Within HSE06-D3(BJ)//r2SCAN+rVV10 with a ωB97M-V cluster correction, the etch step (*O)3Si(OH) + H2O(g) → (*O)2Si(OH)2 + *OH (H2O breaking the Si-O back bond) on hydroxylated α-quartz SiO₂(10-10) with 7.6 vicinal silanols nm⁻² (1.31 nm² cell) (remark: not checked against measurements) is found to have an E_ads of the reactant (negative if bound) of -0.61 eV and an energy of reaction (infinitely separated reactants to product) of 0.15 eV.